{"formula": "(101)-oriented alpha-cristobalite SiO2 with 4.9 Q3 Si-OH surface sites per nm²", "case": "band of the bend of OH bonded to Si (mixed with the Si-O stretch of OH bonded to Si; motion of the slab's own bonds; one mode per cell) at the reacting site after the step O-HfBr3* + H → O-HfBr2* + HBr (earlier: HfBr4 binds at O-H and loses Br as HBr), 1.6 nm² supercell", "xc": "PBEsol", "remark": "not checked against measurements; the product may have lower forms", "IR intensity per cell with the field normal to the surface [km/mol]": 53}